According to DFT-PBEsol, Ir3 Te4 (space group R-3m) ((11-20) plane strained biaxially by +0.8%) has an atomic volume of 23.0 Å^3/atom.

At the WC level, Ag1 Ca1 Se2 (space group P4/mmm) shows an atomic volume of 22.6 Å^3/atom.

At the DFT-PBEsol level, Al1 Bi1 Se1 (space group Pnma) shows an atomic volume of 27.2 Å^3/atom.

According to LAK, Ag1 F4 Y1 (space group P4/mmm) has an atomic volume of 14.5 Å^3/atom.